## alpha-quartz SiO2, C_O-C_O associate, charge state 0
r2SCAN results
remark: such values missed their lab check
O 1s XPS binding energy shift from the pristine host (initial-state approximation, one atom 2.7 Å away from the defect center): -0.16 eV
initial-state O 1s core-level binding-energy shift relative to the perfect crystal, averaged over 2 atoms 2.8 Å from the defect center: 0.04 eV
O 1s XPS binding energy shift from the pristine host (initial-state approximation, one atom 2.9 Å away from the defect center): -0.03 eV
initial-state O 1s core-level binding-energy shift relative to the perfect crystal (single atom 3.1 Å from the defect center, lower value of the 2 inequivalent sites at that distance): 0.05 eV
initial-state ΔEB(O 1s) w.r.t. perfect crystal (one atom at r = 3.1 Å from defect center, higher-valued of 2 site types at this r): 0.17 eV
O 1s XPS binding energy shift from the pristine host (initial-state approximation, one atom 3.3 Å away from the defect center): 0.08 eV